First-principles data

Calculations on a C atom (bonded to 3 H and C; one of 3 alike) of intact adsorbed dicobalt hexacarbonyl tert-butylacetylene on clean m-HfO₂(1̄11) (adsorbed at an areal density of 0.76/nm²) with r2SCAN+rVV10 (remark: at best metastable, as a reacted form is lower) yield a C–H bond length of 1.09 Å, a C-C bond distance of 1.54 Å and a height along the surface normal, measured from the adsorbate-free slab's topmost heavy atom of 5.0 Å.